First-principles data

Cs4MgAl6F24 (R-3m) by r²SCAN+rVV10 → bulk modulus K 46 GPa
Ca3Bi4Cr2O19 (R-3) by r²SCAN+rVV10 → bulk modulus K 61 GPa
PdHf4As2Te4 (P2/m) by r2SCAN → bulk modulus K 75 GPa
LaPb7 (P4/mmm) by r2SCAN → bulk modulus K 46 GPa
Na2LiAl13Te20 (P1) by r2SCAN → bulk modulus K 19 GPa
HgBeS2 (I-42d) by r2SCAN → bulk modulus K 76 GPa
CaPd2As2 (I4/mmm) by r2SCAN → bulk modulus K 98 GPa
CsAlTe2 (C2/c) by r2SCAN → bulk modulus K 11 GPa